DFT results

* amorphous InGaO_x (In/Ga = 3/1), O atom (neighbours Ga at 1.85 Å (which has 4 O), In at 2.11 Å (6 O), In at 2.20 Å (6 O)), melt-quench model no. 3, without defects, 1 eV smearing, energy calibration from the experimental ZnO peak position: r²SCAN with a full core hole (remark: not checked against measurements; a learned potential made the glass) O K-edge XAS peak cross-section (1st of 3 peaks) 1.10 Mb, maximum cross-section σ_max of O K-edge absorption peak 2 of 3 0.69 Mb, oxygen K-edge X-ray absorption cross section at peak 3 of 3 0.71 Mb
* polar o-HfO2 with 6.25% of the cations replaced by Al and 1.56% of the O sites left vacant as compensation, (001) film, -2% biaxial strain, Hf30Al2O63 SQS cell, homogeneous polarization switching via the tetragonal phase: HSE06 on r²SCAN+rVV10 geometries (remark: not checked against measurements) polarization reversal barrier 67.1 meV per formula unit
* the reaction CH3C(C)CHCC* → CH3C(C)CHC* + C* on Ru(0001): r²SCAN+rVV10//rev-vdW-DF2 (remark: not checked against measurements) reaction energy E_rxn, non-interacting separate adsorbates -0.69 eV
* rhombohedral lanthanum aluminate, complex formed by fluorine at the oxygen position and interstitial hydrogen, most stable geometry for each charge state: r²SCAN (remark: rough, as the host's stress is far from linear; not checked against measurements) relaxation volume of the defect with charge 0 8.6 Å3, formation energy sensitivity to equibiaxial tensile strain in the (001) plane for the defect with charge 0, ∂E_form/∂ε -209 meV/%, strain sensitivity of the defect formation energy under [100] uniaxial tensile stress, signed minimum over orientations (q = 0) -233 meV/%, dE_f/dε for uniaxial stress ∥ [100] (ε > 0 in tension, q = 0, max. over orientations) 64 meV/%
* wurtzite-type Al0.75Sc0.25N containing O at 6.25% of anion sites and charge-balancing cation vacancies at 2.08% of cation sites, fully relaxed Al35Sc12N45O3 supercell, one special quasi-random structure: r²SCAN (remark: not checked against measurements) a 3.225 Å, unit-cell dimension along the c axis 5.012 Å
* gas-phase reaction HfCp2Cl2 + SiH(NH2)3 → HfHCp2Cl + SiCl(NH2)3, second reactant: a molecular model of a hydride on nitride; surface modeled: silicon nitride: ωB97M-V//ωB97X-D3(BJ) Eckart tunneling correction factor for the highest transition state at 100 °C 1, Eckart tunneling correction factor for the highest transition state at 200 °C 1, Eckart tunneling correction factor for the highest transition state at 300 °C 1, Eckart tunneling correction factor for the highest transition state at 400 °C 1
* two-atom system of uncharged Sc and Cr in free space, lowest-energy state found, with respect to the isolated atoms: scalar-relativistic ωB97M-V (remark: not checked against measurements) pair interaction energy at an interatomic distance of 1.8 Å 0.878 eV, pair interaction energy at an interatomic distance of 2 Å 0.431 eV
* perovskite-type SrTiO3 in which zirconium replaces 7 of the titanium atoms in 8 formula units, one SQS realization, zero-stress geometry, s.g. P-1: r²SCAN+rVV10 (remark: not checked against measurements) normalized projection of the VBM onto O atoms 0.96, Ti weight at the conduction band minimum (CBM) 0.67, Zr weight at the conduction band minimum (CBM) 0.23, O weight at the conduction band minimum (CBM) 0.07
* zincblende SiGe (F-43m), manganese at the silicon position, chemically ordered alloy, total spin moment of 3 μ_B in the 0 charge state and 4 μ_B in the -1 charge state: DD-r²SCAN (remark: may be a broken-symmetry spin state) (0/−) level relative to the valence band maximum 0.41 eV, (0/−) level's depth below the conduction band minimum 0.69 eV
* orthorhombic Rh5Ga2As (Pbam), DFT-r2SCAN optimised structure, c0 < a0 < b0: LAK G/A (ballistic) across (001) 0.484 ×10¹⁵ S/m², G/A (ballistic) across (100) 0.413 ×10¹⁵ S/m², G/A (ballistic) across (010) 0.376 ×10¹⁵ S/m², G/A (ballistic) across (110) 0.404 ×10¹⁵ S/m², G/A (ballistic) across (101) 0.450 ×10¹⁵ S/m², G/A (ballistic) across (011) 0.470 ×10¹⁵ S/m²
* Cu (Fm-3m), randomly placed interstitial C atoms, 12.0 per 100 lattice sites, atoms at rest, averaged over directions: r²SCAN + Kubo-Greenwood on PBEsol geometries (remark: not checked against measurements) ρ0 98.4 μΩ cm, concentration-normalised residual resistivity of the defects 8.2 μΩ cm per % of sites
* gas-phase reaction CH3CHNC(CH3)NC(CH2)CH3 → CH3CHNCNC(CH2)CH3 + CH3: RPBE//PBE0-D3(BJ) (remark: not checked against measurements) reaction enthalpy ΔrH at T = 298 K 271.2 kJ/mol